Simulation summary

ordered MoSSe0.5Te0.5 in P-6m2 by rVV10 -> theoretical largest spacing between adjacent energy levels near the Fermi level 0.298 eV, theoretical E_LUMO − E_HOMO 0.298 eV
HgZnSTe in I212121, neutral S interstitial, 32-atom cell, from the pure elements by PET-OMat-S (machine-learned potential) -> formation enthalpy 1.0 eV
ordered ScSe0.5S0.5 in P63/mmc, neutral Sc vacancy, calculated in a cell of 32 atoms by SOGGA (remark: doubtful: the average over energy may be far from the value at the Fermi level itself, and can even change the other way) -> electronic DOS in a window of about ±0.4 eV centered on the Fermi energy 0.407 states/eV per atom
Ba3FeSb2O6(10-10) surface in P-3m1, film thickness 15.0 Å by r²SCAN (remark: not the ground state) -> work function 2.9 eV